Simulation summary

r2SCAN+D3(BJ) gives P substituting for S (site 6 of 8) in TiSn3S8 in P3m1 (1 in 24) (remark: doubtful: the moment doesn't fit the electron count, so bands are partly filled on this k-mesh) a net spin moment of the cell of 0.772 μB and a largest spin moment on one atom of 0.252 μB.
DFT-LDA predicts that a neutral H interstitial in MgCdZn4Te6 in P1 (36-atom cell) (remark: doubtful: the moment doesn't fit the electron count, so bands are partly filled on this k-mesh) has a net spin moment of the cell of 0.889 μB and a largest spin moment on one atom of 0.313 μB.
SCAN+rVV10 predicts that a neutral missing bismuth atom in rhombohedral BaCaBiBr in R-3m (32-site supercell) has a net spin moment of the cell of 1 μB and a largest spin moment on one atom of 0.025 μB.
DFT (PBEsol) gives a neutral P vacancy (site 3 of 4) in In2PAs in P3m1 (48-atom cell) (remark: doubtful) a net spin moment of the cell of 0.244 μB and a largest spin moment on one atom of 0.018 μB.
TM gives silicon-site bismuth in wurtz-stannite Cu2MnSiSe4 (1 of 4 replaced) a net spin moment of the cell of 19 μB and a largest spin moment on one atom of 4.252 μB.
DFT (PBEsol) gives a neutral missing phosphorus atom (site 6 of 8) in monoclinic InGa2Al5P8 in Pm (32-site supercell) (remark: doubtful: the moment doesn't fit the electron count, so bands are partly filled on this k-mesh) a net spin moment of the cell of 0.778 μB and a largest spin moment on one atom of 0.065 μB.
r2SCAN meta-GGA predicts that selenium-site antimony in orthorhombic SrGa2Se2Te2 in Cccm (1 of 8 replaced) has a net spin moment of the cell of 1 μB and a largest spin moment on one atom of 0.319 μB.
r2SCAN meta-GGA predicts that neutral interstitial hydrogen in tetragonal Rb2NaScBr6 in I4/m (30-site supercell) has a net spin moment of the cell of 1 μB.
r2SCAN+D3(BJ)-ATM gives germanium-site vanadium in thortveitite-type scandium pyrogermanate (dopant: V, 25%) a net spin moment of the cell of 1 μB and a largest spin moment on one atom of 0.791 μB.
DFT (PBEsol) predicts that vanadium-site magnesium in monoclinic calcium orthovanadate in C2/m (1 of 8 replaced) has a net spin moment of the cell of 3 μB and a largest spin moment on one atom of 0.671 μB.
mTASK predicts that neutral manganese on the iodine site in trigonal Mn2GeI6 in P-31m (27-site supercell) (remark: not the ground state) has a net spin moment of the cell of 32 μB and a largest spin moment on one atom of 4.651 μB.
r2SCAN+rVV10 gives a neutral missing gold atom (site 2 of 2) in tetragonal MnPd12Au3 in P4/mmm (32-site supercell) (remark: doubtful) a net spin moment of the cell of 12.94 μB.
DFT (PBEsol) gives Ca substituting for In in wolframite-type InVO4 in P2/c (1 in 4) a net spin moment of the cell of 1 μB and a largest spin moment on one atom of 0.130 μB.
r2SCAN+rVV10 predicts that a neutral missing lithium atom in elpasolite-type K2LiFeF6 in Fm-3m (40-site supercell) has a net spin moment of the cell of 19 μB and a largest spin moment on one atom of 4.160 μB.
DFT-LDA predicts that calcium-site gallium in monoclinic monocalcium aluminate in P2_1/m (1 of 4 replaced) has a net spin moment of the cell of 0.998 μB and a largest spin moment on one atom of 0.444 μB.
HISS gives boron-site germanium in rhombohedral SrB2PtO6 in R-3 (dopant: Ge, 7.14%) a net spin moment of the cell of 1 μB and a largest spin moment on one atom of 0.217 μB.
TASK predicts that Ni substituting for Al in delafossite AgAlO2 in R-3m (25% Ni) has a net spin moment of the cell of 1 μB and a largest spin moment on one atom of 1.012 μB.
r2SCAN meta-GGA gives Ni substituting for Tl (site 1 of 2) in RbScTl2Cl6 in R3 (1 in 6) a net spin moment of the cell of 1 μB and a largest spin moment on one atom of 0.976 μB.
DFT (PBEsol) gives a neutral In vacancy (site 4 of 6) in In6P3AsSb2 in Pm (24-atom cell) (remark: doubtful) a net spin moment of the cell of 0.020 μB and a largest spin moment on one atom of 0.003 μB.
BLYP predicts that a neutral O vacancy in CaRu2O6 in P-31m (27-atom cell) (remark: doubtful) has a net spin moment of the cell of 0.107 μB and a largest spin moment on one atom of 0.583 μB.
PBEsol+U gives tungsten-site arsenic in monoclinic nickel tungstate (dopant: As, 25%) (remark: not the ground state) a net spin moment of the cell of 7 μB and a largest spin moment on one atom of 1.787 μB.
vdW-DF-cx gives V substituting for Cr in Rb2NaCrCl6 in Fm-3m (1 in 4) a net spin moment of the cell of 11 μB and a largest spin moment on one atom of 2.892 μB.
HSE06 hybrid DFT predicts that uranium-site zirconium in β-uranium sesquinitride (1 of 12 replaced) has a net spin moment of the cell of 16 μB and a largest spin moment on one atom of 1.375 μB.
mTASK predicts that sulfur-site chlorine (4-fold site) in monoclinic Ba2Cu3VS6 in C2/c (1 of 12 replaced) has a net spin moment of the cell of 1 μB and a largest spin moment on one atom of 1.543 μB.